Crystal	Case	Functional	Remark	Result
Mo(110), with half a layer of O in threefold hollows (2×1)	etch step *Mo + *OH + HCl(g) → *Mo-Cl + H2O(g) (HCl turning OH into H2O; once the site has reacted with 1 HCl), 1.12 nm² surface cell	r2SCAN+rVV10	-	Bader charge of the reacting O atom at the transition state -1.22 e; Bader charge of the reacting Cl atom at the transition state -0.36 e; Bader charge of the reacting H atom at the transition state 0.35 e
amorphous HfO2 with 6.7 OH per nm²	reaction [C2H3O2]* + HfCl4 → Cl* + [C2H3O2]HfCl3* at a full inhibitor layer of acetic acid (bound by AcOH + OH* → C2H3O2* + H2O; 6.7 per nm²), less one molecule per cell,, 1.19 nm² cell	r2SCAN+rVV10	an unconfirmed saddle; one patch of a glass that a learned potential made	Bader charge of the reacting O atom at the transition state -1.31 e; Bader charge of the reacting Cl atom at the transition state -0.66 e
OH-terminated amorphous SiO₂ (4.1 OH nm⁻²)	reaction O-H* + HfI4 → O-HfI3* + HI at a full inhibitor layer of (dimethylamino)trimethylsilane (bound by SiMe3(NMe2) + H* → SiC3H9* + C2H7N; 2.8 per nm²), less one molecule per cell,, 1.45 nm² supercell	r2SCAN+rVV10	one patch of a glass that a learned potential made; the slab has a lower form	Bader charge of the reacting O atom at the transition state -1.46 e; Bader charge of the reacting H atom at the transition state 0.28 e; Bader charge of the reacting Hf atom at the transition state 2.22 e; Bader charge of the reacting I atom at the transition state -0.28 e
wurtzite CoO(0001) with 5.7 bridging OH per nm² (a model of native cobalt oxide)	reaction O-H* + Ru(tmm)(CO)3 → O-Ru(CO)3(tmm·H)* (Ru(tmm)(CO)3 = tricarbonyl(trimethylenemethane)ruthenium) at a full inhibitor layer of acetic acid (bound by AcOH + OH* → C2H3O2* + H2O; 5.7 per nm²), less one molecule per cell,, 1.40 nm² supercell	r2SCAN+rVV10	an unconfirmed saddle	Bader charge of the reacting O atom at the transition state -1.19 e; Bader charge of the reacting H atom at the transition state 0.56 e; Bader charge of the reacting Ru atom at the transition state 0.99 e; Bader charge of the reacting C atom at the transition state -0.11 e
amorphous MoO3 with 4.1 OH per nm² (a model of molybdenum's native oxide)	reaction O-[C3H9Si]* + HfCl4 → O-HfCl3* + [C3H9Si]Cl at a full inhibitor layer of (dimethylamino)trimethylsilane (bound by SiMe3(NMe2) + H* → SiC3H9* + C2H7N; 2.7 per nm²), 1.46 nm² cell	r2SCAN+rVV10	an unconfirmed saddle; one patch of a glass that a learned potential made	Bader charge of the reacting O atom at the transition state -1.02 e; Bader charge of the reacting Si atom at the transition state 2.92 e; Bader charge of the reacting Hf atom at the transition state 2.50 e; Bader charge of the reacting Cl atom at the transition state -0.66 e
amorphous InGaZnO₄ surface with 6.9 OH groups per square nanometer	reaction O-H* + SiHCl3 → O-SiHCl2* + HCl (first ligand exchange), 1.16 nm² supercell	r2SCAN+rVV10	one patch of a glass that a learned potential made; charges from the smooth valence density	Bader charge of the reacting O atom at the transition state -1.48 e; Bader charge of the reacting H atom at the transition state 0.68 e; Bader charge of the reacting Si atom at the transition state 2.85 e; Bader charge of the reacting Cl atom at the transition state -0.71 e
pristine W(110)	reaction [C4H9O3P]H* + HfCp2Me2 → [C4H9O3P]Hf(C5H5)2Me* + CH4 (HfCp2Me2 = bis(cyclopentadienyl)dimethylhafnium) at a full inhibitor layer of butylphosphonic acid (bound by BuPO3H2 → PC4H10O3* + ½ H2; 5.4 per nm²), less one molecule per cell,, 1.48 nm² supercell	r2SCAN+rVV10	the reference layer relaxed to a lower form	Bader charge of the reacting O atom at the transition state -1.55 e; Bader charge of the reacting H atom at the transition state -0.04 e; Bader charge of the reacting Hf atom at the transition state 2.03 e; Bader charge of the reacting C atom at the transition state 0.00 e
OH-terminated amorphous Al₂O₃ (7.2 OH nm⁻²)	reaction CoCp(CO)2 → Co(C5H5)(CO)* + CO (CoCp(CO)2 = dicarbonyl(cyclopentadienyl)cobalt), 1.11 nm² supercell	r2SCAN+rVV10	one patch of a glass that a learned potential made; the slab has a lower form	Bader charge of the reacting O atom at the transition state -1.38 e; Bader charge of the reacting Co atom at the transition state 0.84 e; Bader charge of the reacting C atom at the transition state 0.97 e
OH-terminated amorphous Ta₂O₅ (4.7 OH nm⁻²)	reaction O-[C3H9Si]* + HfCl4 → O-HfCl3* + [C3H9Si]Cl at a full inhibitor layer of (dimethylamino)trimethylsilane (bound by SiMe3(NMe2) + H* → SiC3H9* + C2H7N; 3.9 per nm²), less one molecule per cell,, 1.27 nm² supercell	r2SCAN+rVV10	one patch of a glass that a learned potential made; the slab has a lower form	Bader charge of the reacting O atom at the transition state -1.32 e; Bader charge of the reacting Si atom at the transition state 2.87 e; Bader charge of the reacting Hf atom at the transition state 2.56 e; Bader charge of the reacting Cl atom at the transition state -0.69 e
Cu₂O(100) with 5.6 bridging OH/nm² (model of native copper oxide)	reaction O-H* + HfCl4 → O-HfCl3* + HCl at a full inhibitor layer of acetic acid (bound by AcOH + OH* → C2H3O2* + H2O; 5.6 per nm²), less one molecule per cell,, 1.43 nm² supercell	r2SCAN+rVV10	an unconfirmed saddle	Bader charge of the reacting O atom at the transition state -1.22 e; Bader charge of the reacting H atom at the transition state 0.45 e; Bader charge of the reacting Hf atom at the transition state 2.54 e; Bader charge of the reacting Cl atom at the transition state -0.52 e
Ru(0001) with 1.0 O/nm² on the terrace	etch step *Ru + *O → RuO(g) (the Ru is an adatom, and takes O from the terrace), 1.01 nm² surface cell	r2SCAN+rVV10	-	Bader charge of the reacting O atom at the transition state -0.94 e
Ru(0001) surface covered by disordered RuO₂ with 3.8 OH/nm² (Ru native-oxide model)	reaction Ru(tmm)(CO)3 → Ru(tmm)(CO)2* + CO (Ru(tmm)(CO)3 = tricarbonyl(trimethylenemethane)ruthenium) at a full inhibitor layer of butanethiol (bound by BuSH + OH* → C4H9S* + H2O; 3.8 per nm²), less one molecule per cell,, 1.57 nm² supercell	r2SCAN+rVV10	a spectator ligand has slipped on or left its metal; an unconfirmed saddle; one patch of a glass that a learned potential made; the reference layer relaxed to a lower form	Bader charge of the reacting O atom at the transition state -1.13 e; Bader charge of the reacting Ru atom at the transition state 0.97 e; Bader charge of the reacting C atom at the transition state 0.92 e
hydroxylated tetragonal SrTiO3(001), SrO-ended, with 3.3 OH that bridge two Sr and 3.3 lattice OH per nm²	etch step *Sr + *OH + HF(g) + NH3(g) → *Sr-F + H2O(g) + NH3(g) (HF turning OH into H2O, with NH3 as the proton's relay, with its F going to Sr), 1.21 nm² cell	r2SCAN+rVV10	the saddle covers only a later part of the step; the saddle may be that of another motion; the surface is metastable, as it has a lower form	Bader charge of the reacting O atom at the transition state -1.33 e; Bader charge of the reacting F atom at the transition state -0.82 e; Bader charge of the reacting N atom at the transition state -1.18 e
β-Si3N4(0001) with 6.0 OH and 6.0 NH per nm²	reaction O-H* + MoCp2H2 → O-MoH2(C5H5)* + CpH (MoCp2H2 = bis(cyclopentadienyl)dihydridomolybdenum), 1.50 nm² cell	r2SCAN+rVV10	the slab has a lower form	Bader charge of the reacting O atom at the transition state -1.58 e; Bader charge of the reacting H atom at the transition state 0.13 e; Bader charge of the reacting Mo atom at the transition state 1.48 e
fluorinated monoclinic ZrO2(-111), with 18.0 F per nm²	etch step HBr(g) → Br (on 1 Zr) + H (on 1 O) (HBr splitting its H-Br bond, starting over Zr and O), 1.33 nm² surface cell	r2SCAN+rVV10	the surface is metastable, as it has a lower form; charges from the smooth valence density	Bader charge of the reacting O atom at the transition state -1.34 e; Bader charge of the reacting Zr atom at the transition state 2.72 e; Bader charge of the reacting Br atom at the transition state -0.47 e; Bader charge of the reacting H atom at the transition state 0.60 e
bare Cu(111)	reaction Si(nBu)(OH)3 → C4H11O3Si* + H* (by O-H scission; Si(nBu)(OH)3 = butyltrihydroxysilane), 0.88 nm² cell	r2SCAN+rVV10	crowded by its periodic images	Bader charge of the reacting O atom at the transition state -1.41 e; Bader charge of the reacting H atom at the transition state 0.08 e
amorphous TiO2 with 4.1 OH per nm²	reaction O-[C4H12NSi]* + MoCl5 → O-MoCl4* + [C4H12NSi]Cl* at a full inhibitor layer of bis(dimethylamino)dimethylsilane (bound by SiMe2(NMe2)2 + H* → SiC4H12N* + C2H7N; 2.0 per nm²), 1.46 nm² cell	r2SCAN+rVV10	one patch of a glass that a learned potential made	Bader charge of the reacting O atom at the transition state -1.26 e; Bader charge of the reacting Si atom at the transition state 2.99 e; Bader charge of the reacting Mo atom at the transition state 2.18 e; Bader charge of the reacting Cl atom at the transition state -0.65 e
a-Si₂N₂O (NH₂: 1.7 nm⁻², OH: 3.4 nm⁻², NH: 3.4 nm⁻²)	reaction O-H* + SiH4 → O-SiH3* + H2, 1.18 nm² supercell	r2SCAN+rVV10	one patch of a glass that a learned potential made; the slab has a lower form	Bader charge of the reacting O atom at the transition state -1.57 e; Bader charge of the reacting Si atom at the transition state 2.88 e